Calculated properties

With DFT (r2SCAN), we obtain for tetragonal CaPd4Sn2(101) in I4/mcm (film 14.5 angstroms in thickness) a work function Φ of 4.09 eV.
With hybrid DFT (HSE06), we obtain for monoclinic AgGe2As3(010) in Cc (film 18.3 angstroms in thickness) a surface energy per unit area of 0.55 J m-2.
Calculations on cubic MgRhPtAl in F-43m with DFT-PBEsol yield a density of states N(E) averaged over approximately E_F ± 0.4 eV of 0.399 states/eV per atom.
Calculations on an In-for-Pd substitution (InPd) in orthorhombic UPd2Si2 in Fmmm (1 out of 12) with BEEF-vdW yield a density of states N(E) averaged over approximately E_F ± 0.4 eV of 1.222 states/eV per atom, a net spin magnetisation per cell of 0.000 μ_B and a largest local magnetic moment (spin contribution) of 2.261 μ_B.
With hybrid DFT (HSE06), we obtain for a neutral Ga vacancy (VGa) (site 1 of 3) in rhombohedral In2Ga3P3As2 in R3m (40-site supercell) a calculated largest eigenvalue gap in the neighborhood of the Fermi level of 0.807 eV and a calculated occupied-unoccupied gap of 0.000 eV.
With HISS, we obtain for a two-dimensional structure of monoclinic InSiTe3 in C2/m (2 layers thick) a calculated E_g of 1.49 eV.
Calculations on a neutral Fe vacancy (VFe) in tetragonal Y3Fe2B2N3 in I4/mmm (50-site supercell) with DFT (r2SCAN) yield a density of states N(E) averaged over approximately E_F ± 0.4 eV of 0.268 states/eV per atom, an electron spin polarization in an energy window around E_F of -8.53 %, a net spin magnetisation per cell of 14.93 μ_B and a largest local magnetic moment (spin contribution) of 2.123 μ_B.
Calculations on tetragonal SrCuGe(110) in I41md (film 4.6 angstroms in thickness) with vdW-DF3-opt1 yield a work function Φ of 2.81 eV.